Ta8Al (space group I4/mmm, tetragonal) by r2SCAN meta-GGA => volume 17.8 Å³ per atom
CuIn7Ga8Al16O48 (space group C2, monoclinic) by r2SCAN meta-GGA (remark: the magnetic order is undecided) => net moment 0.03 μB per atom
CaGa5 (space group P6/mmm) by DFT-LDA => theoretical band gap 0.00 eV
Y16TaMo15O48 (space group P-1, triclinic) by HSE06 hybrid DFT => volume 12.1 Å³ per atom
InSbTe3 (space group R3m, rhombohedral) by r2SCAN+rVV10 => density 6.38 g/cm³, energy above competing phases 14 meV/atom, cohesive energy 2.83 eV/atom
Rb2Ga2Sb2O7 (space group P-3m1) by r2SCAN meta-GGA => density 4.46 g/cm³, energy above competing phases -38 meV/atom, cohesive energy 4.32 eV/atom
Co2PdNb4Se12 (20-1) (space group C2/m, monoclinic), nonmagnetic calculation by r2SCAN+rVV10 => work function 5.49 eV
Ca4Sb2Te (space group I-42d, tetragonal) by r2SCAN+rVV10 => volume 30.1 Å³ per atom
Mg2CdO3 (space group P-3m1), start: r²SCAN by G0W0 from r2SCAN => least direct gap by G0W0 from r2SCAN 4.47 eV, excess of the least direct gap over the band gap by G0W0 from r2SCAN 0.12 eV
ordered BaHf0.125Ti0.875O3 (100) (space group I4mm, tetragonal) by r2SCAN+rVV10 (remark: from the mean of two faces 3.5 eV apart; the crystal distorts in a learned potential) => semilocal electron affinity 2.67 eV, semilocal ionisation energy 4.94 eV
RbAsF6 (space group R-3, rhombohedral) by r2SCAN+rVV10 => energy of formation -2.70 eV per atom
BaZn2Si2O7 (space group Cmcm, orthorhombic) by r2SCAN meta-GGA => energy of a vacancy of O in a face 5.08 eV
TiGeO4 (space group Cmmm, orthorhombic), Mn_{Ti} by r2SCAN, against HSE06's band edges => depth of Mn's deepest level 0.44 eV, defect's acceptor level, above the valence-band top 2.45 eV
1:2 ordered perovskite Ba3MgTa2O9 by r2SCAN meta-GGA => hole self-trapping energy 0.50 eV, depth of the self-trapped hole's level 1.68 eV, depth of the level of a hole self-trapped on O 1.68 eV
Sc2Te3 (space group Fddd), (010) surface by r2SCAN+rVV10 => surface energy 0.50 J/m²
Ba2Ag2HfSe5 (space group C2/m, monoclinic) by DD-RSH-CAM with spin-orbit coupling => theoretical excess of the least direct gap over the band gap by DD-RSH-CAM 0.43 eV
Ba4Ge2O (space group P2_1/m, monoclinic) by r2SCAN+rVV10 => energy of formation -1.21 eV per atom
GdScO3 (space group Pnma, orthorhombic) by r2SCAN+rVV10 => density 6.70 g/cm³, energy above competing phases -20 meV/atom, cohesive energy 7.28 eV/atom [experiment: density 6.638 g/cm³ (perovskite, from unit-cell volume)]
Mg3GaN (100) (space group Pm-3m, cubic) by r2SCAN meta-GGA (remark: on the Mg2N side of (100), nearest to Mg and N) => barrier to splitting gaseous H2 in r2SCAN 0.669 eV, energy of H2's fragments side by side in r2SCAN -0.66 eV, transition-state energy for splitting H2 in r2SCAN 0.67 eV
rutile TiO2 (space group P4_2/mnm, tetragonal) by r2SCAN meta-GGA => density 4.25 g/cm³, energy above competing phases 14 meV/atom, cohesive energy 6.77 eV/atom [experiment: density 4.26 g/cm³ (rutile, white pigment), cohesive energy 458 kcal/mol (rutile)]
Cu3AsSe3S (space group Cm, monoclinic) by r2SCAN meta-GGA => density 5.40 g/cm³, energy above competing phases 13 meV/atom, cohesive energy 3.35 eV/atom, states at Fermi level 0.20 per eV per atom
Ag2HgGeSeS3 (001) (space group Cm, monoclinic) by r2SCAN+rVV10 (remark: may be polar) => surface energy 1.02 J/m²
Rb2InGe4As7 (100) (space group Cm, monoclinic) by r2SCAN+rVV10 => surface energy 0.38 J/m²
V2In (space group I4/mmm, tetragonal) by r2SCAN meta-GGA => largest atomic moment 1.38 μB, magnetisation 0.00 T, size of the spin polarisation at Fermi level 0.00 %, lead of parallel spins over the best other order -19 meV per magnetic atom
SO2 (space group Aea2), (010) surface by r2SCAN+rVV10 => surface energy 0.17 J/m²
Sc5GeAs2 (space group Pnma) by r2SCAN+rVV10 => elongation of the equilibrium shape 1.01, flatness of the equilibrium shape 1.06, share of the equilibrium shape on its main form of face 14 %, mean surface energy of the equilibrium shape 1.423 J/m², formation energy of a 5 nm particle -0.909 eV per atom, sphericity of the equilibrium shape 0.97
AlV2O4 (space group Fd-3m), (001) surface by r2SCAN meta-GGA => adsorption energy of H by r2SCAN -0.83 eV, adsorption energy of N by r2SCAN -1.39 eV, adsorption energy of H less that of N by r2SCAN 0.556 eV
Ca2VO3 (space group P-3m1, trigonal) by r2SCAN+U => net moment 0.00 μB per atom
Ba4NiRe2O12 (space group R3m, rhombohedral) by r2SCAN meta-GGA (remark: the magnetic order is undecided) => net moment 0.11 μB per atom
Sc15Mo8ReO48 (space group Fmm2, orthorhombic) by HSEsol => density 4.88 g/cm³, energy above competing phases 60 meV/atom
BiGeSe3 (space group P-31m, trigonal) by HSE06+D3 => energy of formation -0.36 eV per atom
Ca3Ga4O9 (space group Cmm2) by HSE06 with spin-orbit coupling where it matters, at 300 K => density-of-states mass of the electrons in HSE06 0.38 mₑ